Calculated properties

Calculations on the reaction O-AlMeCl* + N2O → O-AlCl(OMe)* + N2 (oxidant's insertion; following O-H* + AlMe2Cl → O-AlMeCl* + CH4; the grafted Al is bonded to one O and one OH of the surface) on (101) face of α-cristobalite (SiO2) bearing 4.9 single silanols (≡Si–OH) per square nanometre (computational cell spanning 1.63 nm^2) with RPBE//r2SCAN+rVV10 (remark: not checked against measurements) yield an energy change on reactant adsorption (adsorbed minus separated) of 0.04 eV, an E_rxn (non-interacting reactants to non-interacting products) of -2.99 eV, a reaction energy ΔE from non-interacting reactants to adsorbed products, desorption not included of -2.88 eV and a gaseous product desorption energy of -0.11 eV.

With rev-vdW-DF2//r2SCAN+rVV10, we obtain for the reaction GeH3C4H9(g) → GeH2C4H9* + H* (dissociative adsorption) at facing atoms of two dimer rows (bare Si and bare Si) on clean (001) surface of silicon with 2×1 periodicity (2.36 nm² simulation cell) (remark: not checked against measurements) an energy of adsorption before reaction, with negative values for bound states of -0.80 eV and an overall reaction energy, from the separated reactants to the product of -2.07 eV.